* restructured bare (010)-oriented beta-Ga2O3 surface after exchanging 7.3 × 10¹⁴ O atoms/cm² for 2 Cl apiece, removal of one surface atom as GaCl3(g), 1.37 nm² cell: rev-vdW-DF2//r²SCAN+rVV10 (remark: not checked against measurements; a rebuilt layer, which a real surface needn't reach; an upper bound) E_rem, lowest value among the sites found, any ligands sourced from the surface 0.93 eV
* CF3⁺ + CH3 + 2e⁻ channel in electron ionization of gas-phase CH3CF3, parent molecule: 1,1,1-trifluoroethane: B2GP-PLYP-D3(BJ)//ωB97X-D3(BJ) (remark: this method's mean absolute error is over its lab check's limit) thermodynamic threshold (T = 0 K) 13.33 eV
* clean TiN (100) facet, reaction [C4H4N]* + Ru(tmm)(CO)3 → [C4H4N]Ru(tmm)(CO)2* + CO (Ru(tmm)(CO)3 = tricarbonyl(trimethylenemethane)ruthenium) at a full inhibitor layer of pyrrole (bound by pyrrole → C4H4N* + ½ H2; 3.9 per nm²), 1.78 nm² cell: rev-vdW-DF2//r²SCAN+rVV10 (remark: not checked against measurements; a higher saddle may lie on the way; from a constrained structure, not a true saddle; its electronic state is in doubt) activation barrier relative to the adsorbed state 2.56 eV
* monoclinic HfO2, Fe interstitial (Fe_i), charge -1, spin 1/2, about C1 symmetry, nucleus: Hf with 7 O at 2.04 to 2.25 Å, 4.43 Å from the atom with the most spin: PBEsol on HSE06 geometries Voronoi spin population of the atom 0.008 electrons
* amorphous In-Ga-Zn oxide (In:Ga:Zn = 1:3:2), Ga atom (bonded to 4 O at 1.82 to 1.89 Å) (the 3rd highest in coupling of 3 such), defect-free, quenched sample 1: DFT-r2SCAN (remark: such values missed their lab check; a learned potential made the glass) ⁷¹Ga quadrupole coupling constant (C_Q) 16.7 MHz, quadrupolar asymmetry parameter ηQ 0.41
* dried amorphous SiO2, with strained, exposed Si and 1.4 free OH per nm², C atom (in C2H5O; bonded to 2 H, O and C) of reacted Si(OEt)4 (split into C6H15O3Si (on O) and C2H5O (on Si)), coverage 0.69 per nm²: PBEsol ΔSCF on r²SCAN+rVV10 geometries (remark: its lab check passed, but had no case like this; one small patch, and a learned potential made the glass; the surface is metastable, as it has a lower form; other products may be lower) C 1s XPS peak position on a binding-energy scale zeroed at the adsorbate-free surface's vacuum level and calibrated with one measured line 292.16 eV
* scission of surface-bound Al(CH3)F into surface-bound AlF and CH3 on Mo(111): optB88-vdW//rev-vdW-DF2 (remark: this method puts whole depositions too far uphill) reaction energy relative to isolated adsorbed species, without coadsorbate interactions 0.02 eV
* a shorted capacitor of wurtzite Al0.67Sc0.33N (0001) between Ti-ended TiN(111) electrodes, 8 cation planes thick, ordered alloy with zigzag chains of the rarer cation, rock-salt TiN strained to fit the film, abrupt single-domain model: self-consistent HSE06 on r²SCAN+rVV10 geometries (remark: the same calculation in HSE06 missed its lab check; the electrode is strained by up to 5.6%; a hybrid is unreliable in the metal) electron barrier height for polarization directed away from the interface 1.02 eV, Φn (P pointing toward the interface) 2.18 eV, p-type SBH (polarization away from the interface) 3.30 eV, hole barrier height for polarization directed toward the interface 2.14 eV
* bond breaking in a free PdO molecule to give neutral Pd and O atoms: CCSD(T)//ωB97X-D3(BJ) (remark: not checked against measurements) BDE at 0 K 2.31 eV
* adsorbed MoCl3 on Si-terminated tetragonal MoSi2(112): RPBE//rev-vdW-DF2 (remark: the same calculation in rev-vdW-DF2 missed its lab check on binding energies; some starts fell apart, so it may be short-lived) adsorption free energy in the harmonic approximation at 200 °C and 10 Pa -2.01 eV, adsorption free energy in the harmonic approximation at 300 °C and 10 Pa -1.72 eV, adsorption free energy in the harmonic approximation at 400 °C and 10 Pa -1.44 eV
* a-Al2O3 (7.2 OH/nm²), reaction O-H* + MoOF4 → O-MoOF3* + HF at a full inhibitor layer of aniline (bound by aniline + OH* → C6H6N* + H2O; 4.5 per nm²), 1.11 nm² cell, gas at 10 Pa: transition-state theory on optB88-vdW//r²SCAN+rVV10 (remark: not checked against measurements; from a constrained structure, not a true saddle; includes a rearrangement of the surface; one patch of a glass that a learned potential made; other bonds change too; the slab has a lower form; the true top may be higher; with estimated vibrations) lg(r_net / s⁻¹) per site, competing pathways excluded, T = 250 °C -15.8, lg(r_net / s⁻¹) per site, competing pathways excluded, T = 400 °C -12.5, lg(r_net / s⁻¹) per site, competing pathways excluded, T = 550 °C -10.4
* Si-I, C–Ga complex (C_i–Ga_Si), charge 0, spin 1/2, about C2v symmetry, nucleus: Si with 4 Si at 2.33 to 2.36 Å, 3.23 Å from the atom with the most spin, mean of 4 alike: DD-PBE0 on HSE06 geometries (remark: the isotropic part lacks core polarization) isotropic hyperfine constant a(²⁹Si) -33.5 MHz, ²⁹Si anisotropic HFCC A_aniso (A∥ = A_iso + 2A_aniso) -4.14 MHz
* gas-phase reaction RuCp(allyl)(CO) + H2 → RuCpH(CO) + propene: r²SCAN-D4//PBE0-D3(BJ) (remark: not checked against measurements; oxidative addition wasn't searched) one-step barrier height in enthalpy at 298 K with respect to the free reactants 170.7 kJ/mol
* GeClI2 → GeI2 + Cl (gas phase): ωB97M-V//ωB97X-D3(BJ) (remark: not checked against measurements) BDE at 0 K 2.20 eV
* Si dangling bond (backed by three Si) with added H near the interface of SiO2 on Si(001) (model 3), 0.9 Å into the Si from interface 2: DFT-HSE06 (remark: one site in one model; shallow levels aren't counted; a lower structure may be missing) q for all EF within the Si band gap 0.00 e
* amorphous In-Ga-Zn oxide (In:Ga:Zn = 2:2:1), Zn atom (bonded to 5 O; to 4 O without the defect; 3.75 Å from the defect) at interstitial H (charge -1; as H on metal; nearest metals Zn at 1.6 Å, In at 2.0 Å, In at 3.3 Å, Ga at 3.4 Å and In at 3.6 Å): HSE06 on r²SCAN geometries (remark: such values missed their lab check; a learned potential made the glass; usually not the lowest form at this charge; includes a lasting rearrangement of the glass) ⁶⁷Zn C_Q 12.8 MHz
* gaseous InMeF(dmp), name: (3-dimethylaminopropyl)fluoro(methyl)indium: B2GP-PLYP-D3(BJ)//ωB97X-D3(BJ) (remark: not checked against measurements) vertical IP 8.68 eV, adiabatic ionisation energy 7.65 eV
* ZrCl3(OCH2CF3) → ZrCl3 + OCH2CF3 (gas phase): r²SCAN-D4//ωB97X-D3(BJ) (remark: not checked against measurements) BDE at 0 K 4.83 eV
* Y-substituted wurtzite GaN (16.7% cation-site substitution), (0001) film at +3% biaxial strain, one quasi-random Ga40Y8N48 cell: r²SCAN+rVV10 (remark: not checked against measurements) longitudinal sound velocity v33^D 6.97 km/s
* an O vacancy near the interface of amorphous ZrO2 on amorphous SiO2, 5.6 Å into the amorphous ZrO2 from interface 1, at a site bonded to 3 Zr, Fermi level at the VBM of amorphous ZrO2, against O2 molecules: DFT-HSE06 (remark: one site in one model; not checked against measurements) formation energy for a defect charge of +1 1.65 eV, formation energy for a defect charge of 0 6.11 eV
* gaseous c-C5F10, name: decafluorocyclopentane: ωB97X-D3(BJ) length of the shortest C-F bond 1.337 Å, longest C-F bond 1.350 Å, shortest C–C bond length 1.552 Å, bond length r_max(C–C) 1.578 Å
* NH3* on Al/Ir-terminated IrAl(110), 1.02 nm² cell: r²SCAN+rVV10//rev-vdW-DF2 (remark: not checked against measurements; lies above a mixture of thinner and denser layers in rev-vdW-DF2) mean energy of adsorption per adsorbed species at 6.8 nm⁻² (more negative = stronger binding, zero = unbound) -0.48 eV
* β-Si3N4 (P63/m), P–B complex (PSi–BSi), charge 0, C1 symmetry, local vibrational mode: the 6th highest of 6, in a phonon gap: DFT-r2SCAN (remark: may lie within the host's longitudinal optical band) squared amplitude of the normalised mass-weighted eigenvector on one N atom at a distance of 1.61 Å from the defect B 0.03, inclination to the c axis of the motion of the boron atom in the defect 57 degrees
* amorphous In-Ga-Zn oxide (In:Ga:Zn = 1:2:1), O atom (neighbours Ga at 1.83 Å (which has 4 O), Ga at 1.91 Å (4 O), Zn at 2.02 Å (4 O); 2.09 Å from the defect) at an O vacancy holding one H (charge +1; as H on metal; the missing O was bonded to 1 In, 2 Ga and 1 Zn; nearest metals Ga at 1.8 Å, Ga at 2.1 Å, In at 2.2 Å, Zn at 2.4 Å and Zn at 3.6 Å): LAK ΔSCF on r²SCAN geometries (remark: not checked against measurements; a learned potential made the glass; without the cell's charged background, about 0.2 eV higher per unit of positive charge) O 1s XPS binding energy shift vs. the mean over O atoms in the defect-free film -0.01 eV
* amorphous InGaZnO4 generated with a cooling rate of 3 K/ps, O atom (of a hydroxyl; neighbours Zn at 1.96 Å (which has 4 O), In at 2.17 Å (6 O); H at 0.983 Å; 0.98 Å from the defect) at interstitial H (charge +1; as a hydroxyl; nearest metals Zn at 2.3 Å, Ga at 2.4 Å, In at 2.5 Å, In at 2.8 Å and Zn at 3.0 Å): LAK ΔSCF on r²SCAN geometries (remark: a learned potential made the glass; includes a lasting rearrangement of the glass; without the cell's charged background, about 0.2 eV higher per unit of positive charge) O 1s XPS binding energy shift vs. the mean over O atoms in the defect-free film 0.97 eV
* As dangling bond (back-bonds to one As, one Ga and one In) near Al2O3 on In0.5Ga0.5As(001) with an As-terminated surface, 1.4 Å into the In0.5Ga0.5As from interface 2, the lower As-terminated (001) face of In0.5Ga0.5As against Al2O3, total charge 0, reaction: As• + NH3 → As-NH2 + H: LC-ωPBE (remark: one path at one site in one model; the bonds that change differ from those named; the released atom ends up bonded, not free; not checked against measurements) energy change from the isolated neutral dangling bond and gaseous NH3 to the initial state -0.91 eV, ETS − E(DB⁰) − E(NH3, gas) 0.03 eV
* amorphous TiO2 with 4.1 OH per nm², reaction [C2H5O]* + Ru(tmm)(CO)3 → [C2H5O]Ru(tmm)(CO)2* + CO (Ru(tmm)(CO)3 = tricarbonyl(trimethylenemethane)ruthenium) at a full inhibitor layer of ethanol (bound by EtOH + OH* → C2H5O* + H2O; 4.1 per nm²), less one molecule per cell,, 1.46 nm² cell: optB88-vdW//r²SCAN+rVV10 (remark: not checked against measurements; one patch of a glass that a learned potential made) reaction energy to the adsorbed products, relative to the separated reactants 0.13 eV, reaction energy between isolated reactants and isolated products 0.39 eV
* wurtzite GaN with Sc on 41.7% of the cation sites, (0001) film at +2% biaxial strain, one quasi-random Ga28Sc20N48 cell: r²SCAN+rVV10 (remark: not checked against measurements) longitudinal sound velocity v33^D 6.62 km/s
* amorphous InGaZnO_x (In/Ga/Zn molar ratio 2/1/1), Zn atom (bonded to 4 O; 2.66 Å from the defect) at an O vacancy (charge +2; the missing O was bonded to 3 In and 1 Zn; nearest metals In at 2.2 Å, In at 2.6 Å, Zn at 2.7 Å, In at 2.7 Å and In at 3.3 Å): LAK on r²SCAN geometries (remark: such values missed their lab check; a learned potential made the glass; includes a lasting rearrangement of the glass) ⁶⁷Zn C_Q -28.2 MHz
* ordered Hf0.5Zr0.5O2 (Pc), H–H complex (H_i–H_i), polar orthorhombic phase, Hf and Zr in alternate (001) planes, charge -2, atom: O with 2 Hf at 2.05 to 2.44 Å, 2 Zr at 2.09 to 2.33 Å and 2 O at 2.45 to 2.50 Å, 2.2 Å from the defect: DFT-r2SCAN QTAIM atomic charge of O in the ground state -1.31 e, change in O Bader charge relative to the perfect crystal 0.01 e
* NbCl5 adsorbed on the clean W(110) surface, coverage 0.88 per nm², intact: vdW-DF2 (remark: at best metastable, as a reacted form is lower in r2SCAN+rVV10) closest bonding distance of adsorbate Nb to surface W 2.75 Å
* a shorted capacitor of polar (Pca21) Hf0.5Zr0.5O2 (111) between Pt(111) electrodes, 6 cation planes thick, ordered alloy, fcc Pt strained to fit the film, abrupt single-domain model, polarization counted from cubic fluorite, polarized from bottom to top, with one O vacancy just under cation plane 2 from the bottom (by its place in the cubic fluorite), on a site that is threefold in the bulk, one per 45 Å², neutral cell: LDA on r²SCAN+rVV10 geometries (remark: not checked against measurements; an electrode reconstructed; the defect is spread over several sites) vacancy creation energy referred to O2 at 0 K, with no correction 3.93 eV